Calculated properties

| Compound | Symmetry | Theory | Energy of formation [eV/atom] |
|---|---|---|---|
| GaAlS3 | Cc | r2SCAN+rVV10 | -1.03 |
| ScHgIO6 | P-31c | r2SCAN+D4 | -1.34 |
| TaYSr2O6 | Fm-3m | r2SCANh | -3.42 |
| Ta2TiC2 | C2/c | r2SCAN | -0.73 |
| Y2MgNi2 | P4/mbm | PBEsol | -0.36 |
| Sn4Pt3PdS4 | P1 | r2SCAN+rVV10 | -0.65 |
| Ba2La2Sb3 | I-4 | r2SCAN | -1.31 |
| La2SnO | P4/nmm | r2SCAN+rVV10 | -2.12 |
| Y2LaCsF10 | I4/mmm | r2SCAN+rVV10 | -4.34 |
| RuGe8Te2 | P-3m1 | r2SCAN | -0.03 |
| Ni12Co17 | I-43m | r2SCAN | 0.08 |
| Zn31PbS32 | P-43m | r2SCAN | -0.95 |
| Ru7W | P-6m2 | r2SCAN | -0.04 |
| cuspidine-type Ga2Pr4O9 | - | r2SCAN | -3.12 |
| Ba2Ti3O8 | C2/m | r2SCAN | -3.34 |
| In4Pt2Y5 | Pbam | r2SCAN | -0.95 |